DFT results

crystal	space group	theory	result
C9H6N2O2S	P-1, No. 2	r²SCAN+rVV10 shifted to the HSE06 gap	Abbe number 7.4
Ca2Ni4IrSb3	P-4m2, No. 115	r2SCAN	elastic stiffness C44 16.8 GPa